* Ba3Ga3N5 in C2/c: DFT-HSE06 ε_inf 5.60, refractive index 2.37, refractive index anisotropy (Δn) 0.092, electronic zero-frequency reflectivity R(0) 0.165, αe 27.7 Å³ per formula unit
* HfPdPtAu in I-4m2: DFT-r2SCAN temperature coefficient of resistance (TCR) at 300 K 0.35 % per K, specific electrical resistance at 77 K 1.6 μΩ cm, 8 nm wire resistivity at 300 K along the best of three axes 19 μΩ cm, current-weighted carrier mean free path ℓ (300 K) 19 nm, Drude momentum relaxation time at 300 K 25 fs, κe (Wiedemann–Franz, 300 K) 86 W/m-K